* monoclinic HfO₂, complex formed by Si substituting for Hf and the O vacancy, charge -1, spin 1/2, on the O site with 3 Hf at a mean 2.08 Å, about C1 symmetry, nucleus: O with 1 Si at 1.74 Å and 2 Hf at 2.09 to 2.13 Å, 1.74 Å from the atom with the most spin: HSE06 Fermi contact hyperfine coupling a_iso of ¹⁷O -7.04 MHz, anisotropic ¹⁷O hyperfine coupling constant b (A∥ = a + 2b) -2.66 MHz, net spin within the atom's Voronoi cell 0.030 electrons, N_s↑ − N_s↓ in the atom's PAW sphere 0.001 electrons, spin-up minus spin-down p occupation in the atom's PAW sphere 0.006 electrons
* low quartz (SiO₂), complex formed by C substituting for O and a Cu interstitial defect, charge 0, spin 1/2, about C1 symmetry, nucleus: O with 2 Si at 1.61 to 1.63 Å, 2.79 Å from the atom with the most spin: DD-PBE0 on HSE06 geometries Fermi contact hyperfine coupling a_iso of ¹⁷O -4.28 MHz, anisotropic ¹⁷O hyperfine coupling constant b (A∥ = a + 2b) -3.10 MHz, ¹⁷O quadrupole coupling constant -5.28 MHz, net spin within the atom's Voronoi cell 0.018 electrons